DFT results

Task: estimate the r2SCAN meta-GGA result for the potassium nickel aluminum hydride KNiAlH$_{6}$ (space group Imma, no. 74).
Answer: magnetization M 0.00 μB/atom

Task: estimate the r2SCAN meta-GGA result for the barium palladium telluride BaPdTe$_{2}$ (space group Cmcm, no. 63).
Answer: magnetization M 0.00 μB/atom

Q: What does r2SCAN meta-GGA give for the Co-Ir-Pd-Pt compound Co$_{2}$IrPd$_{6}$Pt (space group P4/mmm, no. 123)?
A: The magnetization M is 0.76 μB/atom.

Q: What does r2SCAN meta-GGA give for the Y-Ni-Pt compound YNiPt$_{2}$ (space group P6$_{3}$/mmc, no. 194)?
A: The magnetization M is 0.24 μB/atom.

Q: What does r2SCAN meta-GGA give for the barium scandium iridium oxide Ba$_{2}$ScIr$_{2}$O$_{2}$ (space group I4/mmm, no. 139)?
A: The magnetization M is 0.00 μB/atom.

Task: estimate the r2SCAN+rVV10 result for the rubidium indium arsenide RbInAs (space group P2$_{1}$/c, no. 14).
Answer: magnetization M 0.00 μB/atom

Task: estimate the HSE06 hybrid DFT result for the vanadium oxide V$_{2}$O$_{5}$ (space group P4$_{1}$22, no. 91).
Answer: magnetization M 0.00 μB/atom

Task: estimate the r2SCAN+U result for the sodium iron oxide Na$_{3}$Fe$_{5}$O$_{9}$ (space group C2/c, no. 15).
Answer: magnetization M 0.00 μB/atom